First-principles data

crystal; space group; method; result
Sr2Pd3CuAs4; P-4m2; DFT (r2SCAN); "Sr-4d N(E_F) per eV per Sr atom 0.23; Pd-4d N(E_F) per eV per Pd atom 0.30; Cu-3d N(E_F) per eV per Cu atom 0.16; As-4s N(E_F) per eV per As atom 0.040; As-4p N(E_F) per eV per As atom 0.44"
ScRuAs; Ima2; DFT (r2SCAN); "Sc-3d N(E_F) per eV per Sc atom 0.34; Ru-4d N(E_F) per eV per Ru atom 0.49; As-4s N(E_F) per eV per As atom 0.010; As-4p N(E_F) per eV per As atom 0.11"
HfPt3Zn2; P-3m1; DFT (r2SCAN); "Hf-5d N(E_F) per eV per Hf atom 0.61; Pt-5d N(E_F) per eV per Pt atom 0.27; Zn-3d N(E_F) per eV per Zn atom 0.007"
Sc2Ge5; Pmmn; DFT (r2SCAN); "Sc-3d N(E_F) per eV per Sc atom 0.52; Ge-4s N(E_F) per eV per Ge atom 0.031; Ge-4p N(E_F) per eV per Ge atom 0.26"
YRuRh; Imma; DFT (r2SCAN); "Y-4d N(E_F) per eV per Y atom 0.29; Ru-4d N(E_F) per eV per Ru atom 1.10; Rh-4d N(E_F) per eV per Rh atom 0.69"
U6Mn; I4/mcm; DFT (r2SCAN); "U-6d N(E_F) per eV per U atom 0.33; U-5f N(E_F) per eV per U atom 1.65; Mn-3d N(E_F) per eV per Mn atom 0.66"
Na2FePdO4; P2/m; r²SCAN+U; "Fe-3d N(E_F) per eV per Fe atom 0.005; Pd-4d N(E_F) per eV per Pd atom 0.13; O-2p N(E_F) per eV per O atom 0.038"
PtCuSb4; P2_1/c; DFT (r2SCAN); "Pt-5d N(E_F) per eV per Pt atom 0.23; Cu-3d N(E_F) per eV per Cu atom 0.19; Sb-5s N(E_F) per eV per Sb atom 0.064; Sb-5p N(E_F) per eV per Sb atom 0.45"
YPtGe; P-6m2; DFT (r2SCAN); "Y-4d N(E_F) per eV per Y atom 0.62; Pt-5d N(E_F) per eV per Pt atom 0.22; Ge-4s N(E_F) per eV per Ge atom 0.021; Ge-4p N(E_F) per eV per Ge atom 0.42"
Mg2Pd3Au2; C2/m; DFT (r2SCAN); "Pd-4d N(E_F) per eV per Pd atom 0.29; Au-5d N(E_F) per eV per Au atom 0.079"
Ti4AlPN2; P-6m2; DFT (r2SCAN); "Ti-3d N(E_F) per eV per Ti atom 0.54; Al-3p N(E_F) per eV per Al atom 0.14; P-3p N(E_F) per eV per P atom 0.046; N-2p N(E_F) per eV per N atom 0.029"
Pt9ZnGa2; P4/mmm; DFT (r2SCAN); "Pt-5d N(E_F) per eV per Pt atom 0.82; Zn-3d N(E_F) per eV per Zn atom 0.015; Ga-4s N(E_F) per eV per Ga atom 0.18; Ga-4p N(E_F) per eV per Ga atom 0.12"
K2Pd2Tl; R-3m; r²SCAN+rVV10; "Pd-4d N(E_F) per eV per Pd atom 0.21; Tl-6s N(E_F) per eV per Tl atom 0.12; Tl-6p N(E_F) per eV per Tl atom 0.63"
V2Rh5Ir; Amm2; DFT (r2SCAN); "V-3d N(E_F) per eV per V atom 0.45; Rh-4d N(E_F) per eV per Rh atom 0.49; Ir-5d N(E_F) per eV per Ir atom 0.43"
Mg14ZrSn; P-6m2; DFT (r2SCAN); "Zr-4d N(E_F) per eV per Zr atom 1.63; Sn-5s N(E_F) per eV per Sn atom 0.043; Sn-5p N(E_F) per eV per Sn atom 0.53"
SrMg6Sn6; Immm; DFT (r2SCAN); "Sr-4d N(E_F) per eV per Sr atom 0.43; Sn-5s N(E_F) per eV per Sn atom 0.053; Sn-5p N(E_F) per eV per Sn atom 0.70"
TaCrB4; P6/mmm; DFT (r2SCAN); "Ta-5d N(E_F) per eV per Ta atom 0.33; Cr-3d N(E_F) per eV per Cr atom 0.59; B-2p N(E_F) per eV per B atom 0.060"
Au2InGa2; P21/m; DFT (r2SCAN); "Au-5d N(E_F) per eV per Au atom 0.072; In-5s N(E_F) per eV per In atom 0.082; In-5p N(E_F) per eV per In atom 0.31; Ga-4s N(E_F) per eV per Ga atom 0.079; Ga-4p N(E_F) per eV per Ga atom 0.27"
Rb2PaWO6; Fm-3m; DFT (r2SCAN); "Pa-6d N(E_F) per eV per Pa atom 0.27; Pa-5f N(E_F) per eV per Pa atom 1.52; W-5d N(E_F) per eV per W atom 2.12; O-2p N(E_F) per eV per O atom 0.090"
Sr2SnBiN; P4/mmm; r²SCAN+rVV10; "Sr-4d N(E_F) per eV per Sr atom 0.12; Sn-5s N(E_F) per eV per Sn atom 0.051; Sn-5p N(E_F) per eV per Sn atom 0.46; Bi-6s N(E_F) per eV per Bi atom 0.040; Bi-6p N(E_F) per eV per Bi atom 0.11; N-2p N(E_F) per eV per N atom 0.26"
BaV2As2; I4/mmm; DFT (r2SCAN); "Ba-5d N(E_F) per eV per Ba atom 0.17; V-3d N(E_F) per eV per V atom 0.75; As-4s N(E_F) per eV per As atom 0.013; As-4p N(E_F) per eV per As atom 0.13"
YNiAl; Pbcm; DFT (r2SCAN); "Y-4d N(E_F) per eV per Y atom 0.83; Ni-3d N(E_F) per eV per Ni atom 0.43; Al-3p N(E_F) per eV per Al atom 0.46"
Ba2Zn3In4Al; P-4m2; DFT (r2SCAN); "Ba-5d N(E_F) per eV per Ba atom 0.46; Zn-3d N(E_F) per eV per Zn atom 0.009; In-5s N(E_F) per eV per In atom 0.037; In-5p N(E_F) per eV per In atom 0.43; Al-3p N(E_F) per eV per Al atom 0.21"
Nb2Se; C2/m; DFT (r2SCAN); "Nb-4d N(E_F) per eV per Nb atom 0.69; Se-4p N(E_F) per eV per Se atom 0.11"
TaNb6V; Cmmm; DFT (r2SCAN); "Ta-5d N(E_F) per eV per Ta atom 1.18; Nb-4d N(E_F) per eV per Nb atom 1.02; V-3d N(E_F) per eV per V atom 1.06"
Mg2IrP; Amm2; DFT (r2SCAN); "Ir-5d N(E_F) per eV per Ir atom 0.51; P-3p N(E_F) per eV per P atom 0.59"
Sr2Au3GaSn4; P-4m2; DFT (r2SCAN); "Sr-4d N(E_F) per eV per Sr atom 0.23; Au-5d N(E_F) per eV per Au atom 0.089; Ga-4s N(E_F) per eV per Ga atom 0.088; Ga-4p N(E_F) per eV per Ga atom 0.16; Sn-5s N(E_F) per eV per Sn atom 0.054; Sn-5p N(E_F) per eV per Sn atom 0.40"
CaLaBiFeO6; Pc; r²SCAN+U; O-2p N(E_F) per eV per O atom 0.069
Ni2Pd; I4/mmm; DFT (r2SCAN); "Ni-3d N(E_F) per eV per Ni atom 1.12; Pd-4d N(E_F) per eV per Pd atom 0.45"
TiCrMn2; P4/mmm; DFT (r2SCAN); "Ti-3d N(E_F) per eV per Ti atom 0.84; Cr-3d N(E_F) per eV per Cr atom 0.40; Mn-3d N(E_F) per eV per Mn atom 0.47"
CoRuIr2O8; Cmmm; r²SCAN+U; "Co-3d N(E_F) per eV per Co atom 0.11; Ru-4d N(E_F) per eV per Ru atom 0.30; Ir-5d N(E_F) per eV per Ir atom 0.25; O-2p N(E_F) per eV per O atom 0.088"
Co5RhIr4; P-1; DFT (r2SCAN); "Co-3d N(E_F) per eV per Co atom 0.78; Rh-4d N(E_F) per eV per Rh atom 0.67; Ir-5d N(E_F) per eV per Ir atom 0.63"